Simulation summary

formula, space group, system, method, strain energy per atom [meV atom⁻¹], average in-plane stress (tensile positive) [GPa]
lithium oxide, No. 225, under biaxial strain of +2.4% in the (111) plane, rigid-ion Morse (force field), 6.510, 5.066